La$_2$NiGa$_7$ (P4mm) | r²SCAN | average Bader volume of La 22.6 Å^3 | average Bader volume of Ni 16.4 Å^3 | average Bader volume of Ga 19.0 Å^3
MnPd$_7$As$_2$Te$_2$ (I4/mmm) | r²SCAN | V/N 19 A^3/atom
C$_{26}$H$_6$F$_4$N$_4$S$_4$ (P$\bar{1}$) | r²SCAN+rVV10 | ΔE$_{hull}$ 400 meV per atom | cohesive energy per atom 5.63 eV atom⁻¹ | calculated density 1.80 g/cm³
CsGaH$_4$ (Pnma) | r²SCAN | 44 component of the elastic stiffness tensor in Voigt notation 3.3 GPa | 55 component of the elastic stiffness tensor in Voigt notation 4.4 GPa | 66 component of the elastic stiffness tensor in Voigt notation 8.8 GPa
Sc2Ru3Al (P63/mmc) | r²SCAN | interband contribution to ε$_2$ at 3 eV 18 | interband contribution to ε$_2$ at 5 eV 6.9
Zr$_3$Rh$_2$PdZnAl$_2$ (Amm2) | r²SCAN | density of states at the Fermi level 0.51 per eV per atom
Y$_6$N$_5$F (C2/m) | r²SCAN | ΔH$_f$ -2.1 eV atom⁻¹
Nb$_5$Ru$_6$Cu (Immm) | r²SCAN | copper electric field gradient (V$_{zz}$) 0.14 ×10²¹ V/m² | asymmetry parameter of the electric field gradient at Cu 0.90 | Cu NQCC (absolute value) 0.725 MHz | highest pure quadrupole resonance frequency of copper 0.408 MHz